First-principles data

formula; symmetry; theory; result
PdCuBe₂; #123; r2SCAN meta-GGA; net magnetic moment 0.00 μB per atom
Zr9O; C2/m; r2SCAN meta-GGA; volume 21.4 Å³ per atom
lanthanum manganese oxide; #15; r²SCAN+U; net magnetic moment 0.80 μB per atom
GaOI; P4/nmm; r²SCAN+D4; volume 22.3 Å³ per atom
Li2Al2SeSCl4; Cc; HSE06 hybrid DFT; computed least direct gap 5.47 eV
Mg₂ZnN₂; #115; HSE06 hybrid DFT; computed band gap 1.99 eV
MgScV2O6; P1; r²SCAN+U; "largest atomic moment 1.40 μB; magnetisation 0.34 T; lead of parallel spins over the best other order 1 meV per magnetic atom"
NaFe₂F₆; #150; r²SCAN+U; formation energy -2.70 eV per atom
NOCl₂; #4; PBE+D3; net magnetic moment 0.00 μB per atom
TaCo3H; P63/mmc; r2SCAN meta-GGA; formation energy -0.10 eV per atom
LaMnSi₃; #107; r2SCAN meta-GGA; net magnetic moment 0.47 μB per atom
caesium tetrafluoroaluminate; #15; DFT (PBE); net magnetic moment 0.00 μB per atom